First-principles data

| compound | space group | case | theory | surface energy [J/m2] |
|---|---|---|---|---|
| HfNiGa | P-62m | (10-11) surface, no spin | r²SCAN | 2.10 |
| (021)-oriented orthorhombic NScTi2 surface | Cmmm | - | r²SCAN | 1.93 |